Ta2FeB2 (P4/mbm)
functional: DFT-PBE
largest atomic moment: 1.75 μB
magnetisation: 0.00 T
size of the spin polarisation at Fermi level: 0.0 %
lead of parallel spins over the best other order: -27 meV per magnetic atom

La<sub>3</sub>Tl (Pm-3m)
functional: DFT-r2SCAN
remark: the magnetic order is undecided
largest atomic moment: 0.23 μB
magnetisation: 0.09 T
size of the spin polarisation at Fermi level: 17 %
lead of parallel spins over the best other order: 3 meV per magnetic atom